Simulation summary

compound, system, functional, remark, "highest harmonic wavenumber of the defect's atoms, with the host held [cm-1]", Bader charge of that F [e]
single F-for-O substitution in a low-density model of amorphous InGaZnO4 at 4.75 g/cm³, "charge -1, as a fluoride ion, with two electrons trapped near it, with F bonded to Ga at 1.89 Å, In at 2.24 Å", DFT-r2SCAN, a learned potential made the glass, 427, -0.80